{"formula": "ThRu2Ge2", "sg": "I4/mmm", "xc": "r²SCAN+rVV10", "density of electronic states g(E) within roughly 0.4 eV on either side of the Fermi level [states/eV per atom]": 0.433}
{"formula": "trigonal In₂GaSc₃N₆", "sg": "P31m", "xc": "PBE", "direction-averaged hole mass mh (harmonic mean) [m_0]": 1.504}
{"formula": "Ti4Al3Si5", "sg": "Cm", "xc": "PBE", "remark": "doubtful: it includes the strain energy of another functional's geometry", "formation energy from the elements [eV per atom]": -0.5}
{"formula": "trigonal CSi₃", "sg": "P3m1", "case": "(112̄0) facet, 6.8 Å film", "xc": "PBEsol", "work function Φ [eV]": 4.7}
{"formula": "rhombohedral HfPbSi₄N₈", "sg": "R3m", "xc": "GFN1-xTB (tight binding)", "elastic constant C44 [GPa]": 86.70, "highest Γ-point phonon frequency of the simulation cell [cm⁻¹]": 795.5, "ΔE_mix vs. R3m HfSi₂N₄ and R3m PbSi₂N₄ [meV per atom]": 62.02}
{"formula": "body-centered cubic Nb", "case": "(110) facet, 18.5 Å film", "xc": "PBEsol", "γ_surf [J/m²]": 2.3, "measured": "Nb (Im-3m): mean surface energy 2.1 J/m² (high temperature, near melting point)"}
{"formula": "ilmenite-type LiNbO₃", "case": "point defect Pb_Li, 1 in 8", "xc": "PBEsol", "cell length a [Å]": 5.258, "lattice parameter c [Å]": 14.62, "⟨d⟩ from the doped site to its 6 NNs [Å]": 2.418, "relative variation of the volume per atom [%]": 5.804}
{"formula": "delafossite LaCuO₂", "case": "(112̄0) facet, 5.7 Å film", "xc": "SevenNet-l3i5 (machine-learned potential)", "γ_surf [J/m²]": 0.8}
{"formula": "WAl12", "sg": "Im-3", "case": "(001) surface, 7.5 Å film", "xc": "PBEsol", "density of electronic states g(E) within roughly 0.2 eV on either side of the Fermi level [states/eV per atom]": 0.398}
{"formula": "AgCuSn", "case": "(001) slab, about 13 Å thick, with Sb for the outermost Sn", "xc": "r²SCAN", "density of electronic states g(E) within roughly 0.2 eV on either side of the Fermi level [states/eV per atom]": 0.337}
{"formula": "orthorhombic Si₅Ge₄Sn", "sg": "Imm2", "case": "neutral point defect V_Si (site 4 of 5), 50-atom cell, from the pure elements", "xc": "r²SCAN", "E_f [eV]": 1.0}
{"formula": "rhombohedral In₂O₃", "case": "(0001) facet, 4.9 Å film", "xc": "r²SCAN", "conduction band minimum below the vacuum level [eV]": 4.1, "measured": "In2O3 (Ia-3): electron affinity 4.5 eV"}